First-principles data

With hybrid DFT (HSE06), we obtain for Ge substituting for Co in CoSn2 (I4/mcm) (1 in 8) (remark: doubtful: it includes the strain energy of another functional's geometry) a substitutional energy of 1.0 eV. With mTASK, we obtain for a (100)-oriented slab of N2SrTi (approximately 10 Å thick, with Zr on the outermost Ti sites) (remark: doubtful) a computed band gap of 1.9 eV. With DFT-PBEsol, we obtain for rhombohedral AlInTe2 (R3m) an electronic density of states near the Fermi level (within about 0.2 eV) of 0.253 states/eV per atom, a mean Fermi velocity ⟨v_F⟩ of 6.236 10⁵ m/s, a VRH shear modulus G of 23.52 GPa, an E_VRH of 59.31 GPa, a stiffness matrix element C11 of 71.37 GPa and a stiffness matrix element C12 of 29.04 GPa. Calculations on a neutral vacancy on the platinum sublattice (V_Pt) (next to 5 Ni and 7 Pt) in monoclinic Ni5Pt7 (P2/m) (24-atom simulation cell) with DFT-PBEsol (remark: doubtful: it relaxed to a cell whose proportions differ from the given one's by over 8%) yield an electronic density of states near the Fermi level (within about 0.4 eV) of 1.508 states/eV per atom, a spin polarization near the Fermi level of -34.55 %, a cell spin magnetic moment of 10.57 μB and a largest atomic spin magnetic moment of 0.777 μB. With DFT-PBEsol, we obtain for Ag substituting for Pd in Mg5PdZn2 (Fmmm) (1 in 8) a cell parameter a of 9.813 Å, a length of lattice vector b of 9.893 Å, a c-axis lattice parameter of 12.22 Å, a mean dopant-site bond length (CN = 10) of 2.965 Å and a change in average atomic volume of 0.607 %. With hybrid DFT (HSE06), we obtain for CaAu5GaGe (Imm2) (remark: doubtful: it includes the strain energy of another functional's geometry) a formation energy per atom of -0.3 eV atom⁻¹. Calculations on a (010) slab of monoclinic Ba2BiNbO6 (C2/m) (6.0-Å-thick slab) with DFT (r2SCAN) yield an E_surf of 0.5 J m-2. With DFT (r2SCAN), we obtain for rhombohedral BiCl6InRb2 (R3) an atomic volume of 35 Å3/atom.